{"compound": "Ti₂Te₃", "space_group": "R-3, No. 148", "method": "r2SCAN+rVV10", "bulk modulus K [GPa]": 52}
{"compound": "WAlSi", "space_group": "Fdd2, No. 43", "method": "r²SCAN", "bulk modulus K [GPa]": 205}